DFT results

formula & symmetry & method & result \\
\hline
Ca2Ag3Al5 & P-4m2 & r2SCAN & average Bader charge of Ca 1.39 e; average Bader charge of Ag -1.02 e; average Bader charge of Al 0.05 e \\
C14H10CoN6O4 & Cc & r2SCAN+rVV10 & formation energy -0.20 eV/atom \\
orthorhombic TaLiRb2Te4 & Fddd, orthorhombic & r2SCAN+rVV10 & number of electrons in occupied 5p states per Te atom 4.7; normalized first moment of the occupied Te 5p projected density of states about the VBM -1.83 eV \\
tetragonal BaCu4TiO17P4 & P4/nmm, tetragonal & r2SCAN shifted to the HSE06 gap & n(0) 1.77; ion-clamped dielectric constant 3.13; index of refraction at 589 nm 1.80; long-wavelength refractive-index anisotropy 0.006; birefringence at a wavelength of 589 nm 0.000; Abbe's number 33 \\